Simulation summary

AlN(10-10) surface with every top-layer Al capped by one NH2 and every top-layer N capped by one H, reaction N-AlMe(OiPr)* + H → N-Al(OiPr)* + CH4 (ligand's removal by a hydrogen atom; following N-H* + AlMe2(OiPr) → N-AlMe(OiPr)* + CH4; the grafted Al is bonded to one N and one NH2 of the surface), 0.93 nm² cell
functional: transition-state theory on RPBE//r2SCAN+rVV10
remark: not checked against measurements
log10 of the rate of crossing the barrier in s⁻¹ (from the gas at 1 Torr, per free site, 100 °C): -6.9
log10 of the rate of crossing the barrier in s⁻¹ (from the gas at 1 Torr, per free site, 200 °C): -4.4
log10 of the rate of crossing the barrier in s⁻¹ (from the gas at 1 Torr, per free site, 300 °C): -2.8
log10 of the rate of crossing the barrier in s⁻¹ (from the gas at 1 Torr, per free site, 400 °C): -1.6

amorphous multicomponent oxide with In, Ga and Zn cations in a mole ratio of 2:3:1, metal with a share of the trapped electrons at interstitial H (charge -1; with two electrons trapped on metals)
functional: LAK on r2SCAN geometries
remark: such values missed their lab check; a learned potential made the glass; some sites may ionize in a larger cell; some sites include a lasting rearrangement of the glass; most sites are probably less stable than at charge +1
size of the quadrupole coupling C_Q of ⁷¹Ga (mean over 7 sites where that is Ga): 23.6 MHz
size of the quadrupole coupling C_Q of ⁷¹Ga (lowest of 7 sites where that is Ga): 14.5 MHz
size of the quadrupole coupling C_Q of ⁷¹Ga (highest of 7 sites where that is Ga): 39.2 MHz
scatter (1σ) of the size of the quadrupole coupling C_Q of ⁷¹Ga (over 7 sites where that is Ga): 8.6 MHz

gas-phase dissociative electron attachment e⁻ + Ni(CO)3(PMe3) → Ni(CO)3⁻ + PMe3
functional: ωB97M-V//ωB97X-D3(BJ)
remark: not checked against measurements; the double hybrid and the other functionals disagree
thermochemical threshold energy at 0 K: 0.42 eV

wurtzite ZnO (space group P63mc), V on Zn's site, charge +3, no free-carrier scattering, 1e20 defects/cm³, averaged over directions
functional: HSE06 (partly with r2SCAN force constants) + T-matrix and Boltzmann transport
remark: the same calculation in r2SCAN missed its lab check on dopants that give free carriers; the defect's scattering is probably a little low
reduction of the lattice thermal conductivity at 300 K: 49 %
added thermal resistivity at 300 K: 18 m K/kW

Li_i in amorphous Zr2Al2O7, charge +1, mean over cells
functional: r²SCAN
remark: a learned potential made the glass
Bader charge of Li (at the start of migration): 0.89 e
net spin moment (at the start of migration): 0 μB
distance from Li to its nearest atom (at the start of migration): 1.89 Å
strain energy of the glass (at the start of migration): 0.74 eV

Ge DB backed by three Ge atoms near the Ge(001)/GeO2 interface, 0.9 Å into the Ge from interface 1, total charge +1, reaction: Ge-H + H on an anion → bare Ge + H2
functional: r²SCAN
remark: one path at one site in one model; a lower spin state wasn't relaxed; not checked against measurements
forward barrier: 1.24 eV

reaction Ge(SH)3(g) + e⁻ → Ge(SH)2⁻(g) + SH(g)
functional: B2GP-PLYP-D3(BJ)//ωB97X-D3(BJ)
remark: not checked against measurements
thermochemical threshold energy at 0 K: 0.46 eV

P solute at the Σ19 (116)/[1-10] symmetrical tilt grain boundary of bcc Mo, one solute atom per 0.61 nm²
functional: r²SCAN
remark: only its sign was checked against measurements
Rice-Wang change in the work of separation per solute atom (negative if embrittling) (solute at its most stable site on either fracture surface): -0.86 eV
change in the work of separation per area (solute at its most stable site on either fracture surface): -0.23 J/m²

amorphous multicomponent oxide with In, Ga and Zn cations in a mole ratio of 10:1:1, O atom (bonded to 4 In; 3.25 Å from the defect) at interstitial H (charge +1; as a hydroxyl; nearest metals In at 2.6 Å, In at 2.6 Å, In at 3.0 Å, In at 3.1 Å and In at 3.2 Å)
functional: r²SCAN
remark: not checked against measurements; a learned potential made the glass; includes a lasting rearrangement of the glass; without the cell's charged background, about 0.2 eV higher per unit of positive charge; with the core hole its sign may differ
initial-state O 1s binding-energy shift (relative to its element's mean in the defect-free film): 0.09 eV
initial-state O 1s binding-energy shift (relative to the same atom without the defect): 0.24 eV

pristine Ag(111) surface, etch step HCl(g) → Cl (on 3 Ag) + H (on 3 Ag) (HCl breaking its H-Cl bond), 1.15 nm² cell
functional: rev-vdW-DF2//r2SCAN+rVV10
remark: not checked against measurements
activation barrier (from the adsorbed state): 0.51 eV
transition-state energy (relative to the separated reactants): 0.34 eV
reverse barrier: 0.92 eV
overall barrier (largest rise from any state to a later one): 0.51 eV

SiO2 on strained Si0.75Ge0.25(001) lattice-matched in plane to Si, interstitial H (charge +1; 1.4 Å into the amorphous SiO2 from the interface; nearest its centre are H at 0.0 Å, O at 1.0 Å and O at 2.3 Å) in a stack
functional: PBEsol on HSE06 geometries
remark: atoms' shifts narrowly missed their lab check; one small model of the interface; the alloy is an ordered stand-in
initial-state Si 2p binding-energy shift caused by the defect (one atom 3.8 Å from the defect's centre): 0.43 eV
initial-state Si 2p binding-energy shift caused by the defect (one atom 3.9 Å from the defect's centre): 0.36 eV
initial-state O 1s binding-energy shift caused by the defect (one atom 3.9 Å from the defect's centre): 0.38 eV

beta-Si3N4 (space group P63/m), interstitial Al, charge +3, no free-carrier scattering, 1e20 defects/cm³, averaged over directions
functional: r2SCAN + T-matrix and Boltzmann transport
remark: this method missed its lab check on dopants that give free carriers; the defect's scattering is probably a little low; this method makes the pure crystal's conductivity far too high
lattice thermal conductivity at 200 K: 170 W/(m K)
lattice thermal conductivity at 400 K: 87.0 W/(m K)
lattice thermal conductivity at 600 K: 59.1 W/(m K)

LuPdSn (space group #189), r2SCAN structure
functional: LAK
mean Fermi velocity: 5.80 ×10⁵ m/s

barium-doped ZrO2 in the polar Pca2_1 phase, Ba on 3.12% of cation sites with compensating V_O on 1.56% of O sites, (001) film at +3% biaxial strain, one quasi-random Zr31BaO63 cell, single domain, axis 1 the long one and 3 along the polarization as counted from fluorite
functional: GGA-PBEsol
remark: not checked against measurements
elastic constant C44: 68 GPa
elastic constant C55: 37 GPa
elastic constant C66: 71 GPa

GaN (wurtzite), Si content 12.5% of cation sites, compensating cation vacancies 4.17% of cation sites, stress-free, one quasi-random Ga40Si6N48 cell, single domain
functional: r2SCAN+rVV10
clamped-ion piezoelectric constant e33: -0.79 C/m²
internal-strain part of the piezoelectric constant e33: 1.61 C/m²
clamped-ion elastic constant C33: 481 GPa

near-interfacial V_O defect with one H atom added, a-Al2O3 on a-InGaZnO4, 1.6 Å into the amorphous InGaZnO4 from interface 2
functional: r²SCAN
remark: one site in one model; includes a wider rearrangement of the stack; a lower structure may be missing; the passivant doesn't stay bonded at the defect; an unsure charge correction; its depth differs with its charge; not checked against measurements
binding energy (positive if bound) relative to interstitial H 4.7 Å into the amorphous InGaZnO4 (Fermi level at the VBM of amorphous InGaZnO4): -0.42 eV
binding energy (positive if bound) relative to interstitial H 4.7 Å into the amorphous InGaZnO4 (Fermi level at mid-gap of amorphous InGaZnO4): -0.42 eV
binding energy (positive if bound) relative to interstitial H 4.7 Å into the amorphous InGaZnO4 (Fermi level at the CBM of amorphous InGaZnO4): -0.42 eV

HfO2 (space group P21/c), baddeleyite structure, axes a < b < c, β = 100°, in compression along [100], other stresses relaxed
functional: r²SCAN
distance between the Hf-O neighbours that the load stretches most (at 0% compressive strain): 2.136 Å
distance between the Hf-O neighbours that the load stretches most (at 0.8% compressive strain): 2.142 Å
distance between the Hf-O neighbours that the load stretches most (at 2% compressive strain): 2.152 Å
distance between the Hf-O neighbours that the load stretches most (at 4% compressive strain): 2.171 Å
distance between the Hf-O neighbours that the load stretches most (at 6% compressive strain): 2.192 Å
distance between the Hf-O neighbours that the load stretches most (at 8% compressive strain): 2.215 Å

interstitial H in amorphous In-Ga-Zn oxide (In:Ga:Zn = 1:2:1), charge -1, with H bonded to Ga at 1.61 Å, and 2.58 Å from the nearest O
functional: r²SCAN
remark: a learned potential made the glass; this method's wavenumbers just missed their lab check
highest harmonic wavenumber of H: 1706 cm-1
Bader charge of H: -0.44 e

supported Pt_2 cluster on bare θ-TaN(0001), Ta-terminated, lowest form found, unreacted with the surface
functional: RPBE
remark: the same calculation in r2SCAN+rVV10 missed its lab check
binding energy per atom against isolated adatoms (positive if bound): -0.12 eV
energy to detach one atom as an isolated adatom: -0.23 eV
energy per atom relative to the bulk metal: -1.55 eV
binding energy per atom against free atoms (positive if bound): 6.38 eV

wurtzite-structure GaN with 25% of its cation sites occupied by Sc, stress-free, one quasi-random Ga36Sc12N48 cell, single domain
functional: r2SCAN+rVV10
remark: not checked against measurements
elastic constant C11: 302 GPa
elastic constant C12: 143 GPa
elastic constant C13: 121 GPa
elastic constant C33: 269 GPa
elastic constant C44: 81 GPa

gas-phase dissociative ionization e⁻ + GaCl3(thf) → GaCl3 + THF⁺ + 2 e⁻, thf: tetrahydrofuran
functional: ωB97M-V//ωB97X-D3(BJ)
remark: not checked against measurements
thermochemical threshold energy at 0 K: 10.45 eV

step in which adsorbed CH2CHCH2 and adsorbed O react to give adsorbed CH2CCH2 and adsorbed OH on Ir(211)
functional: rev-vdW-DF2
remark: this method missed its lab check; a much lower path may exist
activation barrier from the separately adsorbed reactants: 2.17 eV

wurtzite gallium mononitride, native gallium interstitial paired with a phosphorus dopant on a nitrogen site, charge +3, atom: P with 5 Ga at 2.24 to 2.42 Å, part of the defect
functional: HSE06 ΔSCF on r2SCAN geometries
remark: such values missed their lab check, which had only other elements
core-level P 2p binding-energy shift (relative to P on Ga's site at charge +2): -4.44 eV

gaseous FeCpH(CO)⁻, anion of: carbonyl(cyclopentadienyl)hydridoiron
functional: ωB97M-V//ωB97X-D3(BJ)
ground-state spin multiplicity: 2

Ta2C (space group P-3m1), dissolved Ag, rich limits set by the pure elements or spontaneous vacancies, ignoring other compounds
functional: optB86b-vdW on r2SCAN geometries
remark: not checked against measurements; a lower, disordered structure isn't counted; this route is in doubt
equilibrium activation energy of diffusion as an interstitial, from its most stable site (Ta-rich): 6.95 eV
equilibrium activation energy of diffusion as an interstitial, from its most stable site (C-rich): 7.95 eV

model structure 2 for the SiO2-on-Si(001) system, Si atom (bonded to 2 O at 1.61 to 1.62 Å and 2 Si at 2.42 to 2.45 Å; 0.6 Å from the defect's centre; 1.3 Å into the Si from the interface) at a regular Si-Si bond with added Cl (charge -1; 1.1 Å into the Si from the interface) in a stack
functional: PBEsol ΔSCF on HSE06 geometries
remark: atoms' shifts narrowly missed their lab check; one small model of the interface; the passivant doesn't stay bonded at the defect; the frozen core made Si's shifts 12% too large in test molecules
core-level Si 2p binding-energy shift (relative to the same atom without the defect): -0.36 eV
initial-state part of the Si 2p shift (relative to the same atom without the defect): -0.38 eV
final-state (screening) part of the Si 2p shift (relative to the same atom without the defect): 0.02 eV

gaseous ZrCpCl3, 10 Pa in 100 Pa of N2
functional: unimolecular rate theory on CCSD(T)//PBE0-D3(BJ)
remark: the same calculation in ωB97M-V missed its lab check on main-group rates
log10 of an upper bound on the total one-step unimolecular decomposition rate in s⁻¹ (100 °C): -39.5
log10 of an upper bound on the total one-step unimolecular decomposition rate in s⁻¹ (200 °C): -27.1
log10 of an upper bound on the total one-step unimolecular decomposition rate in s⁻¹ (300 °C): -19.1
log10 of an upper bound on the total one-step unimolecular decomposition rate in s⁻¹ (400 °C): -13.4
temperature at which an upper bound on the total one-step unimolecular decomposition rate reaches 0.01 s⁻¹: 775 °C

free-standing monolayer h-BN hosting Al at one B site beside one missing N atom
functional: rev-vdW-DF2
remark: not checked against measurements
formation energy when neutral (from fcc Al, α-B and N2 gas): 7.23 eV

substitution of H4SiO4 for H2O in aqueous [Ti(H3SiO4)(OH)(H2O)4]²⁺ to form [Ti(H3SiO4)2(H2O)4]²⁺, ligand, in any protonation state: silicate
functional: PBE0-D3(BJ)/SMD//B3LYP-D4 with no outer waters
remark: not checked against measurements, and ωB97M-V/SMD's mean absolute error on binding constants is 8.1 log units
log10 of the equilibrium constant at 25 °C: 0.4

amorphous phase of InGaZnO4 (3 K/ps quench), O atom (bonded to 2 In and 2 Ga; 2.91 Å from the defect) at an O vacancy holding one H (charge +1; as H on metal; the missing O was bonded to 3 In; nearest metals In at 2.1 Å, In at 2.1 Å, In at 2.2 Å, Zn at 2.9 Å and Ga at 3.4 Å)
functional: r²SCAN
remark: not checked against measurements; a learned potential made the glass; without the cell's charged background, about 0.2 eV higher per unit of positive charge; with the core hole its sign may differ
initial-state O 1s binding-energy shift (relative to its element's mean in the defect-free film): 0.69 eV
initial-state O 1s binding-energy shift (relative to the same atom without the defect): 0.20 eV

zinc-doped Hf0.5Zr0.5O2 in the polar Pca2_1 phase, Zn on 3.12% of cation sites with compensating V_O on 1.56% of O sites, (001) film at -2% biaxial strain, one quasi-random Zr16Hf15ZnO63 cell
functional: LDA
remark: not checked against measurements
lattice constant a: 5.086 Å
lattice constant b: 4.895 Å
lattice constant c: 5.099 Å

fully strained (unrelaxed in-plane) epitaxial Ni layer on Pt(110)
functional: GGA-PBEsol
remark: the same calculation in r2SCAN+rVV10 missed its lab check on wetting; two layers have merged into one denser, buckled layer
energy per atom to add monolayer 3 from the unstrained bulk metal: -0.16 eV